DFT-PBEsol run on Ta2W2Mo in Fmm2 finished: density of states within about 0.2 eV of the Fermi level = 0.550 states/eV per atom